Calculated properties

Within optB88-vdW, tungsten molybdenum selenide (W2MoSe6) (space group P-6m2, no. 187) (P = 0.5 GPa) (remark: doubtful) is found to have a mean electron effective mass of 0.83 electron masses.
Ca4N2BrI (space group R-3m, no. 166) was studied in PET-MAD-S 1.6 (machine-learned potential), where its volume equals 21.6 Å³ per atom.
zirconium nickel germanide (ZrNi2Ge3) (space group I4/mmm, no. 139) was studied in BEEF-vdW (remark: doubtful: it includes the strain energy of another functional's geometry), where its formation energy equals -0.42 eV per atom.
Within PBEsol, La4RhAu2In intermetallic (space group R-3m, no. 166) is found to have a formation energy of -0.67 eV per atom.